PBEsol predicts that Ta8Pt2C7 (tantalum platinum carbide) [P-3m1] has an energy of formation of -0.64 eV/atom.
r2SCAN+rVV10 predicts that the CNS2F5 (11-1) surface [P-1] has a surface energy of 0.13 J/m2.
r2SCAN gives Hg3Ga2S6 (mercury gallium sulfide) [P21] a volume of 23.8 Å³/atom.
r2SCAN gives Ag5Cl (silver chloride) [P-3m1] an energy of formation of -0.07 eV/atom.
r2SCAN gives Ag3BiAl4O12 [Im-3] an energy of formation of -1.85 eV/atom.
r2SCAN predicts that TiSi5N8 [P-6] has a shear modulus of 111 GPa and a Young's modulus of 285 GPa.
r2SCANh gives CuZn23O24 [C2/m] a volume of 9.6 Å³/atom.
r2SCAN predicts that the (010) surface plane of La4Bi3Te (lanthanum bismuth telluride) [Cmmm] (remark: on the La2BiTe side of (010), next to Bi and La) has a barrier to splitting adsorbed N2 in r2SCAN of 0.56 eV and an energy of N2's fragments side by side in r2SCAN of -1.55 eV.
r2SCAN predicts that Al2WO6 (aluminum tungsten oxide) [P42/mnm] has a bulk modulus of 241 GPa.
RPBE predicts that the (0001) surface of Pd5Pb [R-3m] (slab: large) has an adsorption energy of H by RPBE of -0.39 eV, an adsorption energy of S by RPBE of -0.63 eV and an adsorption energy of H less that of S by RPBE of 0.24 eV.
r2SCAN predicts that MgV10Cu7 intermetallic [Amm2] has a shear modulus of 56 GPa and a Young's modulus of 148 GPa.
r2SCAN predicts that the (110) surface plane of LaAuAl3 intermetallic [I4mm] has a work function of 3.84 eV.
r2SCAN gives the (100) surface plane of Mn2C (manganese carbide) [I41/amd] a work function of 4.31 eV.
r2SCANh gives EuAg7ZnIn7Te12Se4 [P1] a volume of 32.4 Å³/atom.
PBEsol gives CaPb2Bi2 intermetallic [R-3m] a volume of 33.5 Å³/atom.
r2SCAN gives BeSnO3 (beryllium tin oxide) [R-3c] a shear modulus of 111 GPa and a Young's modulus of 284 GPa.